Computed values

LDA gives tetragonal Bi2Ca4O (I4/mmm, no. 139) a bulk modulus of 53 GPa.

PET-OMAD-S (machine-learned potential) gives pyrite-type PtBi2 (Pa-3) a bulk modulus of 88 GPa.

MACE-MPA-0+D3(BJ) (machine-learned potential) gives Sc3AlN4 (Cmmm) a bulk modulus of 237 GPa.

LDA gives YGa2N3 (P-3m1) a bulk modulus of 208 GPa.

LDA predicts that rhombohedral PbCuSTe (R3m, no. 160) has a bulk modulus of 53 GPa.

PET-OMat-S (machine-learned potential) predicts that hexagonal Ga4TiCa (P6/mmm, no. 191) has a bulk modulus of 60 GPa.

PBEsol gives Heusler MnCo2Ga (Fm-3m) a bulk modulus of 219 GPa.

GFN1-xTB (tight binding) predicts that monoclinic VTi2CN2 (C2, no. 5) (ordered variant in C2) has a bulk modulus of 242 GPa.

PET-OMat-S (machine-learned potential) predicts that Cd4HgTe5 (R3m) has a bulk modulus of 34 GPa.

MACE-MPA-0 (machine-learned potential) predicts that orthorhombic Nb2HfO6 (C222, no. 21) has a bulk modulus of 50 GPa.

PET-OMat-S (machine-learned potential) predicts that tetragonal SnCSi14 (P-42m, no. 111) has a bulk modulus of 89 GPa.

PBE predicts that hexagonal CdAs (P63/mmc, no. 194) has a bulk modulus of 60 GPa.